DFT results

Task: estimate the r2SCAN on r2SCAN+rVV10 geometries result for an N atom (bonded to C and W) of intact adsorbed W(NtBu)2(NMe2)2 on clean β-Si3N4(0001) surface (adsorbed at a surface density of 0.67 × 10¹⁴ per cm²) (remark: the surface is metastable, as it has a lower form; partly dissociated, with a bond stretched by over 18%).
Answer: Bader charge of N (ground state) -1.05 e